- In3Si2H2S3 (P21/m, no. 11): r2SCAN+rVV10 electron density-of-states effective mass 0.39 m0, lightest principal electron mass 0.25 m0, maximum directional electron effective mass 9.66 m0, vertical energy gap from the conduction band edge to the next band up 0.17 eV, hole DOS mass 0.82 m0, hole effective mass in the lightest direction 0.16 m0